Simulation summary

* LaCu2In3 (P6/mmm): r²SCAN compression modulus 78 GPa